Simulation summary

1. SnCd3Se2Te2 (P4mm, tetragonal), +3% biaxial strain parallel to (001), zero out-of-plane strain: rev-vdW-DF2 density of states within about 0.2 eV of the Fermi energy 0.249 states/eV per atom, energy relative to the unstrained structure 16.50 meV/atom, average of the two in-plane principal stresses (tension taken as positive) 3.204 GPa
2. Cs2HgGeCl6 (Amm2, orthorhombic), +0.75% uniaxial strain parallel to [001]: DFT-PBEsol density of states within about 0.2 eV of the Fermi energy 0.048 states/eV per atom, energy relative to the unstrained structure 0.113 meV/atom, applied uniaxial stress (σ > 0 for tension) 0.159 GPa
3. B2 LiAu: DFT-r2SCAN density of states within about 0.2 eV of the Fermi energy 0.222 states/eV per atom, average Fermi velocity 11.82 10⁵ m/s
4. SiIn (I-4m2, tetragonal), under 1 GPa pressure: revTPSS density of states within about 0.2 eV of the Fermi energy 0.461 states/eV per atom, average Fermi velocity 10.56 10⁵ m/s
5. B2 LuAu: DFT (LDA) density of states within about 0.2 eV of the Fermi energy 0.487 states/eV per atom, average Fermi velocity 7.073 10⁵ m/s
6. VSnSe4 (P-3m1, trigonal), +3.6% [1-100]/[0001] shear strain: PBE+D3(BJ) density of states within about 0.2 eV of the Fermi energy 0.442 states/eV per atom, spin polarization P close to the Fermi level 69.76 %, maximum spin magnetic moment on a single atom 1.331 Bohr magnetons, energy relative to the unstrained structure 1.007 meV/atom, τ 0.382 GPa
7. In4Se3 (R-3m, rhombohedral): LDA (VWN) density of states within about 0.2 eV of the Fermi energy 0.439 states/eV per atom
8. TiSeTe (P3m1): LDA (VWN) density of states within about 0.2 eV of the Fermi energy 0.438 states/eV per atom
9. hexagonal NiTe: DFT-PBEsol (remark: doubtful) density of states within about 0.2 eV of the Fermi energy 0.578 states/eV per atom
10. dyscrasite (Ag3Sb) (Pmm2, orthorhombic), ε_biax = -1% in the (100) plane: DFT-PBE density of states within about 0.2 eV of the Fermi energy 0.297 states/eV per atom, average Fermi velocity 8.897 10⁵ m/s, energy relative to the unstrained structure 1.340 meV/atom, average of the two in-plane principal stresses (tension taken as positive) -0.917 GPa
11. Hg2MoO4 (I4/mmm, tetragonal): DFT-PBE density of states within about 0.2 eV of the Fermi energy 0.411 states/eV per atom
12. Au3In2 (P-3m1, trigonal), +2% biaxial strain parallel to (0001), zero out-of-plane strain: DFT-PBE density of states within about 0.2 eV of the Fermi energy 0.306 states/eV per atom, average of the two in-plane principal stresses (tension taken as positive) 3.164 GPa
13. B2 CoTi: DFT-r2SCAN density of states within about 0.2 eV of the Fermi energy 0.618 states/eV per atom, average Fermi velocity 4.113 10⁵ m/s, spin polarization P close to the Fermi level 65.93 %, maximum spin magnetic moment on a single atom 1.371 Bohr magnetons
14. GeSb2Se4 (R-3m), +1.5% biaxial strain in the (0001) plane: DFT-PBEsol density of states within about 0.2 eV of the Fermi energy 0.313 states/eV per atom, energy relative to the unstrained structure 0.413 meV/atom, average of the two in-plane principal stresses (tension taken as positive) 0.316 GPa
15. NbVO4 (Cmmm): DFT-PBE density of states within about 0.2 eV of the Fermi energy 0.557 states/eV per atom, spin polarization P close to the Fermi level 84.43 %, maximum spin magnetic moment on a single atom 1.597 Bohr magnetons
16. LaNi2Si (R-3m), +1.12% shear strain between [0001] and [11-20]: DFT-r2SCAN density of states within about 0.2 eV of the Fermi energy 0.611 states/eV per atom, average Fermi velocity 4.568 10⁵ m/s, energy relative to the unstrained structure 0.061 meV/atom, τ 0.111 GPa
17. La6AlPb (P4/mmm, tetragonal): DFT-PBE density of states within about 0.2 eV of the Fermi energy 1.440 states/eV per atom, Hill-averaged shear modulus GH 21.25 GPa, Hill-averaged Young's modulus 54.35 GPa, single-crystal elastic constant C11 60.03 GPa, single-crystal elastic constant C12 32.25 GPa, single-crystal elastic constant C13 31.38 GPa
18. Pt2Ga (P-62m): DFT (LDA) density of states within about 0.2 eV of the Fermi energy 0.479 states/eV per atom
19. RuNi2Si (Fm-3m, cubic), in the RuNi2Ge lattice: DFT-PBEsol density of states within about 0.2 eV of the Fermi energy 1.352 states/eV per atom, average Fermi velocity 1.627 10⁵ m/s, maximum spin magnetic moment on a single atom 0.000 Bohr magnetons
20. Zr5C2N3 (R-3m, rhombohedral), ε_biax = -2.25% in the (0001) plane: DFT-PBE density of states within about 0.2 eV of the Fermi energy 0.261 states/eV per atom, energy relative to the unstrained structure 20.80 meV/atom, average of the two in-plane principal stresses (tension taken as positive) -11.91 GPa
21. Ti2CoCu (P4/mmm, tetragonal): DFT-PBEsol density of states within about 0.2 eV of the Fermi energy 1.266 states/eV per atom, average Fermi velocity 2.339 10⁵ m/s, spin polarization P close to the Fermi level 0.56 %
22. 1T-TiTe2 (P-3m1): PBE+D3(BJ) density of states within about 0.2 eV of the Fermi energy 0.474 states/eV per atom, average Fermi velocity 4.586 10⁵ m/s, free-carrier plasma energy averaged over all directions 3.483 eV, intraband plasma energy for polarisation parallel to the basal plane 3.945 eV, free-carrier plasma energy in the c direction 2.296 eV, ρ0λ averaged over transport directions 20.49 10⁻¹⁶ Ω m²
23. rock-salt ScN (Fm-3m, cubic): DFT (LDA) density of states within about 0.2 eV of the Fermi energy 0.035 states/eV per atom, Hill-averaged shear modulus GH 172.2 GPa, Hill-averaged Young's modulus 409.8 GPa, single-crystal elastic constant C11 445.8 GPa, single-crystal elastic constant C12 107.9 GPa, single-crystal elastic constant C44 174.3 GPa
24. ZrVAs2Cl2, 2D sheet: DFT (LDA) density of states within about 0.2 eV of the Fermi energy 0.685 states/eV per atom